First-principles data

When a pair made of a vacant oxygen site and aluminum substituting for hafnium in ferroelectric orthorhombic HfO2 (charge 0, spin 1/2, on the O site with 4 Hf at a mean 2.18 Å, about C1 symmetry, nucleus: O with 4 Hf at 2.12 to 2.32 Å, 4.12 Å from the atom with the most spin) is calculated with r2SCAN on HSE06 geometries (remark: the electron may be partly the host's own), the spin density integrated over the atom's Voronoi cell is 0.051 electrons. When yttrium substituting for tin in rutile SnO2 (P4_2/mnm, tetragonal) (charge 0, spin 1/2, about Cs symmetry, nucleus: Sn with 6 O at 1.99 to 2.15 Å, 2.15 Å from the atom with the most spin) is calculated with r2SCAN on HSE06 geometries, the spin density integrated over the atom's Voronoi cell is -0.007 electrons.